First-principles data

According to r²SCAN + spin-orbit coupling, potassium gallium titanium oxide (KGaTi2O6) (space group C2/c, monoclinic) has a magnitude of the valence-band spin splitting of 0.00 meV, an α (VB spin splitting) of 0.00 eV Å, a magnitude of the conduction-band spin splitting of 0.00 meV and a k-linear conduction-band spin-splitting coefficient of 0.00 eV Å.